DFT results

NbFeO₂Se₂ (Cmmm) / DFT-PBEsol (remark: not the ground state) / magnetic moment per atom 0.62 Bohr magnetons per atom
half-Heusler NiDySb / DFT (LDA) / magnetic moment per atom 1.65 Bohr magnetons per atom
Co₄Rh (R3̄m) / SCAN / magnetic moment per atom 1.61 Bohr magnetons per atom
In₉Ni₂K (P6/mmm) / DFT-PBE / magnetic moment per atom 0.00 Bohr magnetons per atom
GaFeO₂I₂, 2D sheet / DFT-HSE06 / magnetic moment per atom 0.00 Bohr magnetons per atom
Co (Im3̄m) / DFT-PBE / magnetic moment per atom 1.76 Bohr magnetons per atom [experimental value: saturation moment per atom = 1.41 μB (bcc)]
ReCl₆ (R3̄) / DFT (LDA) / magnetic moment per atom 0.00 Bohr magnetons per atom
ZnCoCs₆Cl₁₀ (I4̄2m), -2.4% uniaxial deformation along [110], cell otherwise fixed / DFT-PBEsol / magnetic moment per atom 0.17 Bohr magnetons per atom